Simulation summary

[MACE-MPA-0 (machine-learned potential)] orthorhombic Ti2TaCo6Al3 (Pmm2), +1% (001) biaxial strain: average volume per atom = 13 Å3/atom
[LDA] AuCu3-type YIn3: longitudinal sound velocity vl (polycrystalline) = 3.797 km/s, S-wave velocity of the polycrystalline material = 2.046 km/s, Debye temperature ΘD from the average sound velocity = 239.0 K
[GGA-PBEsol] tetragonal MnCoPd3Ni3 (P-4m2), uniaxial strain ∥ [001]: -2%: electronic DOS in a window of about ±0.2 eV centered on the Fermi energy = 1.103 states/eV per atom, spin polarisation near the Fermi level = -68.87 %, largest local spin magnetic moment μ_spin = 3.679 Bohr magnetons, E_strain = 2.337 meV/atom, uniaxial stress σ (positive in tension) = -2.990 GPa
[r²SCAN] hexagonal InGaAl2N4 (P-6m2), pressurized to 6 GPa: computed smallest direct gap = 2.357 eV
[LAK] monoclinic LiMnSeTe (Cm): electronic DOS in a window of about ±0.4 eV centered on the Fermi energy = 0.155 states/eV per atom, largest local spin magnetic moment μ_spin = 4.185 Bohr magnetons
[GGA-PBEsol] vanadium disulfide (VS2), freestanding sheet, lattice fixed to that of SnS2: ⟨dNN⟩ = 2.433 angstrom, separation of the outermost nuclei along the surface normal = 2.444 angstrom, ⟨d⟩ from the V site to its 6 NNs = 2.433 angstrom
[HSE] monoclinic MgZn3Se2Te2 (Pm): computed smallest direct gap = 2.050 eV
[rSCAN] trigonal Pd4Au3Ag2Sn3 (P-3m1): electronic DOS in a window of about ±0.4 eV centered on the Fermi energy = 0.376 states/eV per atom